Simulation summary

Compound & Case & Functional & Remark & Isotropic ¹¹⁹Sn hyperfine coupling a [MHz] & Axial ¹¹⁹Sn hyperfine coupling b (A∥ = a + 2b) [MHz] \\
\hline
rutile stannic oxide & Nb–In complex (Nb_Sn–In_Sn), charge +1, spin 1/2, about Cs symmetry, nucleus: Sn with 6 O at 1.99 to 2.16 Å, 2.16 Å from the atom with the most spin & DD-PBE0 on HSE06 geometries & the isotropic part lacks core polarization & 113 & 4.45 \\